| Compound | Symmetry | Theory | Result |
|---|---|---|---|
| LaIr4In2Ge4 | I-42m | r2SCAN | states at the Fermi level per eV per atom of its element (La 5d) 0.35; states at the Fermi level per eV per atom of its element (La 4f) 0.061; states at the Fermi level per eV per atom of its element (Ir 5d) 0.32; states at the Fermi level per eV per atom of its element (In 5s) 0.015; states at the Fermi level per eV per atom of its element (In 5p) 0.22; states at the Fermi level per eV per atom of its element (Ge 4s) 0.017 |
| AgAl3(BO3)4 | R32 | r2SCAN | states at the Fermi level per eV per atom of its element (Ag 4d) 0.41; states at the Fermi level per eV per atom of its element (Al 3p) 0.003; states at the Fermi level per eV per atom of its element (B 2p) 0.004; states at the Fermi level per eV per atom of its element (O 2p) 0.14 |
| La3Y7 | C2/m | r2SCAN | states at the Fermi level per eV per atom of its element (La 5d) 0.90; states at the Fermi level per eV per atom of its element (La 4f) 0.12; states at the Fermi level per eV per atom of its element (Y 4d) 1.00 |
| Sc2RuCu | Fm-3m | r2SCAN | states at the Fermi level per eV per atom of its element (Sc 3d) 0.55; states at the Fermi level per eV per atom of its element (Ru 4d) 0.33; states at the Fermi level per eV per atom of its element (Cu 3d) 0.12 |
| Mg14MnAl | Amm2 | r2SCAN | states at the Fermi level per eV per atom of its element (Mn 3d) 0.67; states at the Fermi level per eV per atom of its element (Al 3p) 0.42 |
| LaRhIrSnP | P4/nmm | r2SCAN | states at the Fermi level per eV per atom of its element (La 5d) 0.46; states at the Fermi level per eV per atom of its element (La 4f) 0.066; states at the Fermi level per eV per atom of its element (Rh 4d) 0.37; states at the Fermi level per eV per atom of its element (Ir 5d) 0.29; states at the Fermi level per eV per atom of its element (Sn 5s) 0.050; states at the Fermi level per eV per atom of its element (Sn 5p) 0.28 |
| Zr4MnNi | I422 | r2SCAN | states at the Fermi level per eV per atom of its element (Zr 4d) 1.27; states at the Fermi level per eV per atom of its element (Mn 3d) 0.54; states at the Fermi level per eV per atom of its element (Ni 3d) 0.41 |
| CsKBiO3 | C2/c | r2SCAN | states at the Fermi level per eV per atom of its element (Bi 6s) 0.26; states at the Fermi level per eV per atom of its element (Bi 6p) 0.007; states at the Fermi level per eV per atom of its element (O 2p) 0.25 |
| AcInIO6 | P312 | r2SCAN | states at the Fermi level per eV per atom of its element (In 5s) 0.005; states at the Fermi level per eV per atom of its element (In 5p) 0.001; states at the Fermi level per eV per atom of its element (Ac 6d) 0.026; states at the Fermi level per eV per atom of its element (Ac 5f) 0.010; states at the Fermi level per eV per atom of its element (I 5p) 0.001; states at the Fermi level per eV per atom of its element (O 2p) 0.072 |
| Cu5AuGa2 | I4/mmm | r2SCAN | states at the Fermi level per eV per atom of its element (Cu 3d) 0.099; states at the Fermi level per eV per atom of its element (Au 5d) 0.11; states at the Fermi level per eV per atom of its element (Ga 4s) 0.077; states at the Fermi level per eV per atom of its element (Ga 4p) 0.49 |
| HoMo6Se8 | R-3 | r2SCAN | states at the Fermi level per eV per atom of its element (Ho 5d) 0.20; states at the Fermi level per eV per atom of its element (Mo 4d) 0.82; states at the Fermi level per eV per atom of its element (Se 4p) 0.26 |
| Mg4Ag4Zn3 | I4/mmm | r2SCAN | states at the Fermi level per eV per atom of its element (Ag 4d) 0.026; states at the Fermi level per eV per atom of its element (Zn 3d) 0.004 |